Calculations on the point defect V_Cr^{0} in cubic Ta2CrRu [Fm-3m, No. 225] (supercell size: 32 atoms, reference: pure elements) with PBEsol yield a formation energy of 1.74 eV.
Calculations on a neutral Al vacancy in Sc2Ga2Al [P4/mbm] (30-atom cell, from the pure elements) with PET-OMAD-S (machine-learned potential) yield a formation energy of 1.92 eV.
Calculations on the point defect Al_Sb^{0} (site 2 of 3) in orthorhombic Ga6AlAsSb6 [Imm2, No. 44] (supercell size: 28 atoms, reference: pure elements) with HSE06 (remark: doubtful: it includes the strain energy of another functional's geometry) yield a formation energy of 2.09 eV.
Calculations on the point defect V_Se^{0} (next to 2 Ag and 1 Se) in orthorhombic CsAgSe4 [P212121, No. 19] (supercell size: 24 atoms, reference: pure elements) with MACE-MPA-0 (machine-learned potential) yield a formation energy of 0.50 eV.
Calculations on the point defect V_Ga^{0} in tetragonal gallium niobate [I41md, No. 109] (supercell size: 36 atoms, reference: pure elements) with optPBE-vdW (remark: doubtful: it includes the strain energy of another functional's geometry) yield a formation energy of 9.06 eV.
With PBEsol, we obtain for the point defect V_Ge^{0} (site 6 of 8) in monoclinic Ti2PtPdGe2 [Pm, No. 6] (supercell size: 48 atoms, reference: pure elements) a formation energy of 4.14 eV.
With PBEsol, we obtain for a neutral Sn vacancy (site 2 of 3) in SrNb6Sn6 [P6/mmm] (26-atom cell, from the pure elements) a formation energy of 3.93 eV.
Calculations on a neutral Bi-on-Pd antisite in PtPd3Bi8 [R-3] (24-atom cell, from the pure elements) with r2SCAN+SOC (remark: doubtful: it includes the strain energy of another functional's geometry) yield a formation energy of 1.64 eV.
With PBEsol, we obtain for the point defect V_Co^{0} in rhombohedral Co2Pd3 [R-3m, No. 166] (35-atom supercell, Pd-rich conditions) a formation energy of 1.88 eV.
Calculations on the point defect Y_Hf^{0} in rhombohedral MgY2HfO6 [R3, No. 146] (supercell size: 40 atoms, reference: pure elements) with r2SCAN-L (remark: doubtful: it includes the strain energy of another functional's geometry) yield a formation energy of 3.58 eV.
With PET-OMat-S (machine-learned potential), we obtain for the point defect V_In^{0} (next to 4 In and 8 Ti) in tetragonal Ti4AgIn3 [I4/mmm, No. 139] (supercell size: 32 atoms, reference: pure elements) a formation energy of 1.89 eV.
With r2SCAN+D3(BJ), we obtain for the point defect Ge_i^{0} in triclinic Sn2Si5C6Ge [P1, No. 1] (supercell size: 28 atoms, reference: pure elements) (remark: doubtful: it includes the strain energy of another functional's geometry) a formation energy of 5.68 eV.
With PET-OMat-S (machine-learned potential), we obtain for the point defect Ba_Cu^{0} in rhombohedral Ba3Cu3Si2 [R-3m, No. 166] (supercell size: 32 atoms, reference: pure elements) a formation energy of 1.87 eV.
With r2SCAN, we obtain for a neutral Nb vacancy in ZrNbCN [P3m1] (36-atom cell, from the pure elements) a formation energy of 5.63 eV.
With r2SCAN+D3(BJ), we obtain for a neutral Se vacancy (next to 3 Ba, 1 Ca and 2 Sr) in Ba2SrCaSe4 [P2/m] (32-atom cell, from the pure elements) (remark: doubtful: it includes the strain energy of another functional's geometry) a formation energy of 5.28 eV.
Calculations on a neutral Rh-on-Si antisite in LaRhPdSi2 [I-4m2] (25-atom cell, from the pure elements) with HSE06 (remark: doubtful: it includes the strain energy of another functional's geometry) yield a formation energy of 0.65 eV.
With HSE06, we obtain for the point defect V_Ga^{0} (5-fold site) in tetragonal Y2Pt4InGa3 [P-4m2, No. 115] (supercell size: 30 atoms, reference: pure elements) (remark: doubtful: it includes the strain energy of another functional's geometry) a formation energy of 2.20 eV.
With r2SCAN+rVV10, we obtain for a neutral Co vacancy in SrCo2GeN [Cmcm] (30-atom cell, from the pure elements) (remark: doubtful: it includes the strain energy of another functional's geometry) a formation energy of 0.85 eV.
Calculations on the point defect V_Mg^{0} in MgCu4Sn-type MgLaNi4 (supercell size: 24 atoms, reference: pure elements) with LDA (remark: doubtful: it includes the strain energy of another functional's geometry) yield a formation energy of 0.91 eV.
With rVV10, we obtain for the point defect V_Se^{0} (site 1 of 6) in trigonal TaPt3Se6Te2 [P3m1, No. 156] (supercell size: 36 atoms, reference: pure elements) a formation energy of 2.31 eV.
Calculations on a neutral Ir vacancy in SrHfIr2Al [I-4m2] (25-atom cell, from the pure elements) with r2SCAN+SOC (remark: doubtful: it includes the strain energy of another functional's geometry) yield a formation energy of 2.79 eV.
With r2SCAN, we obtain for the point defect V_Br^{0} in hexagonal cesium nickel bromide [P63/mmc, No. 194] (supercell size: 30 atoms, reference: pure elements) a formation energy of 2.31 eV.
With PBEsol, we obtain for the point defect Zr_Mo^{0} in triclinic Zr3MoC2N2 [P1, No. 1] (supercell size: 32 atoms, reference: pure elements) a formation energy of -2.60 eV.
Calculations on the point defect Ta_Ru^{0} (8-fold site) in tetragonal Ti3TaRu4 [P4/mmm, No. 123] (supercell size: 32 atoms, reference: pure elements) with PET-OMAD-S (machine-learned potential) yield a formation energy of 1.96 eV.
With PBEsol, we obtain for the point defect In_i^{0} in monoclinic InCrGaF6 [C2, No. 5] (supercell size: 27 atoms, reference: pure elements) a formation energy of 0.80 eV.
Calculations on a neutral As-on-Bi antisite in Bi2AsTe [R-3m] (32-atom cell, from the pure elements) with r2SCAN (remark: doubtful: the cell, or its vacuum, may be too small for this result) yield a formation energy of 0.30 eV.
Calculations on the point defect Ag_In^{0} (site 1 of 2) in hexagonal AgIn [P6/mmm, No. 191] (36-atom supercell, In-rich conditions) with PET-OMat-S (machine-learned potential) yield a formation energy of 0.34 eV.
With r2SCAN, we obtain for the point defect V_Te^{0} (site 1 of 4) in trigonal Hg3SeTe2 [P3m1, No. 156] (supercell size: 36 atoms, reference: pure elements) (remark: doubtful: the cell, or its vacuum, may be too small for this result) a formation energy of 1.20 eV.
Calculations on a neutral Np vacancy in NpN [Fm-3m] (32-atom cell, N-rich) with PET-OMat-S (machine-learned potential) yield a formation energy of 0.65 eV.
With r2SCAN, we obtain for a neutral Cu interstitial in Na4MgSi2Se6 [C2] (26-atom cell, from the pure elements) a formation energy of 2.52 eV.
With AM05, we obtain for the point defect V_Te^{0} (site 5 of 8) in monoclinic MgCd5Hg2Te8 [Pm, No. 6] (supercell size: 32 atoms, reference: pure elements) (remark: doubtful: it includes the strain energy of another functional's geometry) a formation energy of 0.10 eV.
Calculations on the point defect W_i^{0} in hexagonal NbW3S6Se2 [P-6m2, No. 187] (supercell size: 36 atoms, reference: pure elements) with LDA (remark: doubtful: it includes the strain energy of another functional's geometry) yield a formation energy of 1.39 eV.